DFT results

Within EAM (force field), CoMoTa2 (space group Fm-3m, #225) is found to have a polycrystalline longitudinal sound velocity of 4.207 km/s, an isotropic aggregate V_S of 1.923 km/s and a Θ_D (elastic) of 257.1 K.
Ga substituting for Si (Ga_Si) in wurtzite-derived N2SiZn (12.5% Ga) was studied in DFT-PBE (remark: doubtful: the moment doesn't fit the electron count, so bands are partly filled on this k-mesh), where its total magnetization of the cell equals 0.838 Bohr magnetons and its max. atomic spin moment m_s equals 0.078 Bohr magnetons.
Within DFT-PBE, Ir substituting for Co (Ir_Co) (next to 2 Co, 5 Cu and 5 Ni) in CoCu2Ni (space group Cm, #8) (1 in 6) is found to have a unit cell dimension a of 8.436 Å, a b of 2.518 Å, a lattice parameter c of 8.848 Å, a mean dopant–neighbour distance over the 12 closest atoms of 2.564 Å and an atomic volume change ΔΩ/Ω_0 of 1.641 %.
A neutral Si vacancy defect (Vac_Si) (site 1 of 7) in Si7Sn (space group Cm, #8) (32-atom cell) was studied in DFT-PBEsol, where its mean radial displacement of the defect's first coordination shell (positive outward) equals -0.315 Å and its maximum host-atom displacement equals 0.787 Å.